{"formula": "SbNS", "sg": "P2₁/c", "xc": "optB88-vdW", "hole effective mass (harmonic mean over directions) [m0]": 0.443}
{"formula": "MgZn4S3Te2", "sg": "R3m", "xc": "DFT-PBEsol", "remark": "doubtful: the gap is so narrow that the bands may be inverted", "hole effective mass (harmonic mean over directions) [m0]": 0.329}
{"formula": "Rb₂TiBr₂Cl₄", "sg": "I4/mmm", "xc": "r2SCAN+D3(BJ)", "remark": "doubtful", "hole effective mass (harmonic mean over directions) [m0]": 1.264}
{"formula": "Rb₂TlI₃", "sg": "Immm", "xc": "DFT (LDA)", "remark": "doubtful", "hole effective mass (harmonic mean over directions) [m0]": 0.843}
{"formula": "KYSSe", "sg": "R3m", "xc": "MS1", "hole effective mass (harmonic mean over directions) [m0]": 0.592}
{"formula": "ordered Ba₀.₅Ca₀.₅O", "sg": "P6₃/mmc", "xc": "r2SCAN+D3(BJ)-ATM", "hole effective mass (harmonic mean over directions) [m0]": 0.881}
{"formula": "KAgO₂", "sg": "C2/m", "xc": "SCAN", "hole effective mass (harmonic mean over directions) [m0]": 1.748}
{"formula": "LuTaO₄", "sg": "I4̄m2", "xc": "DFT (LDA)", "hole effective mass (harmonic mean over directions) [m0]": 2.533}